{"compound": "Mo(110) surface with a 1/2 ML (2×1) oxygen overlayer in threefold sites", "system": "surface Mo atom (bonded to O and 10 Mo, and to O of the adsorbate; 1.1 Å below the adsorbate-free surface's top heavy atom) beside the adsorbed product of the step H2O → OH* + H* (H2O dissociates at a bond to H), coverage 0.89 × 10¹⁴ cm⁻²", "method": "RPBE ΔSCF on r2SCAN+rVV10 geometries", "remark": "the product may have lower forms", "core-level Mo 3d5/2 binding energy (from the Fermi level, calibrated to one measured line) [eV]": 228.11, "core-level Mo 3d5/2 binding-energy shift (relative to the substrate's own line) [eV]": 0.22}
{"compound": "amorphous SiO2 with 2.1 OSiMe3 and 2.1 OH per nm²", "system": "Mo atom (in F5Mo; bonded to 5 F, and to C of the surface) of reacted MoF6 (split into CH3F5Mo (with CH3 from the slab, with no bond to the surface) and F (on Si)), coverage 0.69 × 10¹⁴ cm⁻²", "method": "r2SCAN ΔSCF on r2SCAN+rVV10 geometries", "remark": "its lab check passed, but had no case like this; one small patch, and a learned potential made the glass; the surface is metastable, as it has a lower form; its calibration, in a metal, may not carry over; other products may be lower; less sure, as electrons probably drifted into a level that the hole pulls down; functionals disagree widely; less sure for a transition metal in a compound", "core-level Mo 3d5/2 binding energy (from the vacuum level of the adsorbate-free surface, calibrated to one measured line) [eV]": 239.55}